At the r2SCAN on HSE06 geometries level, the Be$_{C}$-As$_{C}$ complex in diamond (C) (charge 0, spin 1/2, about C3v symmetry, nucleus: C with 4 C at 1.52 to 1.55 Å, 2.71 Å from the atom with the most spin, mean of 3 alike) (remark: in a test radical the isotropic part was over 25% off the all-electron value) shows a ¹³C isotropic hyperfine parameter a$_{iso}$ of 9.12 MHz and a ¹³C anisotropic hyperfine parameter b (A∥ = a + 2b) of 2.20 MHz.
According to DD-PBE0 on HSE06 geometries, the C$_{i}$-C$_{Si}$ complex in 4H-CSi (4H polytype, charge +1, spin 1/2, on the quasi-cubic site of Si, about Cs symmetry, nucleus: C with 3 C at 1.40 to 1.47 Å, part of the defect, 1.4 Å from the atom with the most spin) has a ¹³C isotropic hyperfine parameter a$_{iso}$ of -19.7 MHz, a ¹³C anisotropic hyperfine parameter b (A∥ = a + 2b) of -1.46 MHz and an atomic spin population (Voronoi partitioning) of -0.002 electrons.